Calculated properties

1. bare (110)-oriented copper surface, surface Cu atom (bonded to 12 Cu; 2.5 Å below the surface's top heavy atom; one of 12 alike): PBEsol ΔSCF on r2SCAN+rVV10 geometries core-level Cu 2p3/2 binding energy (from the Fermi level, calibrated to one measured line) 932.77 eV, core-level Cu 2p3/2 binding-energy shift (relative to the substrate's own line) -0.04 eV